First-principles data

monoclinic NiNb (P2₁/m); PBEsol; formation energy -0.18 eV per atom [measured: NiNb (phase not stated): formation enthalpy = -45.2 kJ/mol]
HfAuLi2 (F-43m); HSE06; formation energy -0.15 eV per atom
trigonal SnGeSiO₆ (P312), -1.5% biaxial strain in the (0001) plane; PBEsol (remark: without LO-TO splitting); highest zone-center phonon frequency 772 cm⁻¹
cubic Na₄BrF₃ (Pm3̄m); LDA (remark: doubtful: it includes the strain energy of another functional's geometry); energy of mixing from NaF and NaBr in the Fm-3m structure 232.1 meV/atom
cubic NiIn₂ (Fm3̄m), +2% biaxial strain in the (001) plane, other dimensions held; SevenNet-l3i5 (machine-learned potential); lowest optical phonon at the zone centre (negative if imaginary) 102.7 cm⁻¹
CuAu-ordered CuAlSe₂; PET-OMAD-S (machine-learned potential) (remark: without LO-TO splitting); highest zone-center phonon frequency 381 cm⁻¹
trigonal CsNaPH (P3m1), at 3 GPa; r2SCAN; volume 23.9 Å³ per atom
LuMgNO (P4/mmm), +2% biaxial strain in the (110) plane; r2SCAN50; calculated smallest direct gap 5.040 eV
hexagonal PtCu₂ (P6̄2m); EAM (force field); volume 12.3 Å³ per atom
orthorhombic Al₅P₄Sb (Imm2); SG4; formation energy -0.38 eV per atom
MgYAu4 (F-43m); PET-OMat-S (machine-learned potential) (remark: without LO-TO splitting); highest zone-center phonon frequency 211 cm⁻¹
orthorhombic Pb₃SnS₂Se₂ (Cmmm); PBEsol; volume 26.5 Å³ per atom
monoclinic SbTeBr (P2₁/m); HSE06+D3(BJ); calculated band gap 1.01 eV
monoclinic Zn₄AsPN₆ (Cm), +1% biaxial strain in the (010) plane; PBEsol; volume 11.0 Å³ per atom
orthorhombic Mg₂GaPN₄ (Pmn2₁), +1.6% biaxial strain in the (001) plane, other dimensions held; M05; calculated smallest direct gap 4.978 eV
hexagonal SrPtO₃ (P6₃mc); DD-PBE0; calculated smallest direct gap 4.426 eV
Mo3IrPt2 (P4/mmm); r2SCAN; density of states within about 0.2 eV of the Fermi level 0.720 states/eV per atom; Drude plasma energy (mean over directions) 5.969 eV; Drude plasma energy (in the basal plane) 6.656 eV; Drude plasma energy (along c) 4.278 eV; resistivity times mean free path, ρλ (mean over directions) 8.924 10⁻¹⁶ Ω m²; resistivity times mean free path, ρλ (in the basal plane) 6.989 10⁻¹⁶ Ω m²
tetragonal CdMg₄S₄Se (I4̄m2); r2SCAN; mean electron effective mass 0.27 electron masses
hexagonal V₄LiCuC₂ (P6̄m2); PBEsol (remark: doubtful: the average over energy may be far from the value at the Fermi level itself, and can even change the other way); density of states within about 0.2 eV of the Fermi level 0.766 states/eV per atom
tetragonal YNi₂Cu₄ (I4/mmm), on the lattice of YNi2Zn4; r2SCAN (remark: doubtful); resistivity from phonons at 300 K (in the basal plane) 13.81 μΩ cm
orthorhombic LaIBr₂ (Cmc2₁); rev-vdW-DF2; hole mass (harmonic mean over directions) 0.774 m_e; shear modulus (Hill average) 11.44 GPa; Young's modulus (Hill average) 29.11 GPa; highest zone-centre vibration of the computed cell 165.8 cm⁻¹; energy of mixing from LaI3 and LaBr3 in the Cmcm structure 9.168 meV/atom; Poisson's ratio (Hill average) 0.273
monoclinic Mg₂Si₂GeO₈ (C2); rigid-ion Morse (force field); volume 9.9 Å³ per atom
tetragonal HgTe (P4₂/mnm), +1.5% biaxial strain in the (001) plane; HSE06; energy relative to the unstrained cell 2.733 meV/atom; mean in-plane stress, positive in tension 0.777 GPa
SnHf2SiO8 (Cmmm); r2SCAN (remark: doubtful: two programs disagree under PBEsol); mean lattice thermal conductivity at 300 K 18.75 W/(m K); mean lattice thermal conductivity at 300 K with a single isotope of each element 18.97 W/(m K)